Calculated properties

## hexagonal Os₂B₃ (P6₃/mmc, no. 194)
r2SCAN results
resistivity at 300 K of a square wire 8 nm wide in r2SCAN: 14.2 μΩ cm